Simulation summary

According to r2SCAN+rVV10 with HSE06 band edges, a vacant Se site (Va_Se) in Sb2 Se2 Te1 (space group R-3m, rhombohedral) (under the most favorable growth conditions for the defect) (remark: further charges may be stable) has a formation energy (EF = Eg/2) of 0.84 eV.

At the r2SCAN with HSE06 band edges level, antisite Zr on the Hf sublattice (Zr_Hf) in Hf3 O8 Zr1 (space group P-1, triclinic) (2i site, fractional coordinates 0.22, 0.21, 0.48, growth regime where this defect forms most readily) shows a formation energy (EF = Eg/2) of 0.19 eV.